Compound, Space group, Case, Theory, Result
CsKRb2Mg4P4, I4mm, +2% biaxial strain in the (100) plane, evGW@r²SCAN, calculated bandgap 2.69 eV
tetragonal BaCd₂PtSi, "I4mm, No. 107", -, r2SCAN meta-GGA, E_f -0.53 eV per atom
trigonal BaSnWO₆, "P312, No. 149", -, DFT-LDA, Debye characteristic temperature from elastic data 314.6 K
PtCu2, Cmcm, -, r²SCAN+rVV10, average DOS within approximately ±0.2 eV of the Fermi level 0.333 states/eV per atom